When the gas-phase reaction TiBr(OMe)3 → Ti(OMe)3 + Br is calculated with a collision-limit estimate on ωB97M-V//PBE0-D3(BJ) (remark: not checked against measurements; unsure, as CCSD(T) disagrees), the log10(k∞,max/s⁻¹) at 200 °C is -17.7, the log10(k∞,max/s⁻¹) at 300 °C is -11.4 and the log10(k∞,max/s⁻¹) at 400 °C is -6.9. When gaseous BiCl3⁺ (doublet, cation of: bismuth trichloride) is calculated with ωB97X-D3(BJ), the zero-point energy correction is 0.088 eV.